First-principles data

Q: What does r2SCAN (VASP) give for P occupying the C lattice site at a (4,4)-type quadruple Shockley fault lying in the (0001) plane of silicon carbide (P6_3mc) (4H structure, Zhdanov symbol written toward the silicon face, +1 charge state, energy zero at its cubic site in the bulk on the lower-energy side of the polar stacking fault) (remark: not checked against measurements; uncertain by about 0.01 eV from the potential step across the fault)?
A: The site energy (0.9 Å from the fault's middle towards the cation face, in hexagonal stacking) is 0.143 eV, the site energy (1.6 Å from the fault's middle towards the anion face, in cubic stacking) is 0.159 eV, the site energy (3.5 Å from the fault's middle towards the cation face, in cubic stacking) is 0.134 eV, the site energy (4.1 Å from the fault's middle towards the anion face, in cubic stacking) is 0.098 eV and the site energy (14.2 Å from the fault's middle towards the anion face, in hexagonal stacking) is 0.012 eV.